First-principles data

AlGa3As2Sb2 in C2 by B3PW91 (remark: doubtful: it includes the strain energy of another functional's geometry) => formation energy referenced to the I-42d phases of Al2AsSb and Ga2AsSb 2.255 meV per atom
AlGaAsSb in Cc by B3PW91 (remark: doubtful: it includes the strain energy of another functional's geometry) => formation energy referenced to the I-42d phases of Al2AsSb and Ga2AsSb 2.900 meV per atom